1. Sc4SbTe3 (space group Pmm2): r2SCAN-L N(E) within ~0.2 eV of E_F 0.623 states/eV per atom
2. Pb3Y (space group Pm-3m): r²SCAN calculated E_g 0.00 eV [lab value: band gap = 0 eV (L1_2, a metal, no gap)]